hybrid DFT (HSE06) gives PtCuGaMg [F-43m] a lowest optical phonon at the zone centre (negative if imaginary) of 92.62 cm⁻¹. DFT-PBEsol gives GdAsO4 [I41/a] (on the lattice of GdTaO4) (remark: doubtful) a hole mass (harmonic mean over directions) of 2.060 m_e.